DFT results

Task: estimate the PBE result for a thin (100)-oriented layer of AgAu$_{5}$ (parent-cubic {111} orientation, with a thickness of about 14 Å).
Answer: electronic density of states near the Fermi level (within about 0.2 eV) 0.292 states/eV per atom

Q: What does HSE06@PBE give for AlIn$_{2}$PAs$_{2}$ (space group No. 8)?
A: The theoretical bandgap is 1.1 eV.

Task: estimate the PBEsol result for GaInSb$_{2}$ (100) (space group No. 31) (8.8 Å thin film).
Answer: conduction band minimum below the vacuum level 3.8 eV

Task: estimate the r²SCAN+D4 result for HgMg5S4Se2 (space group Cm).
Answer: theoretical bandgap 2.1 eV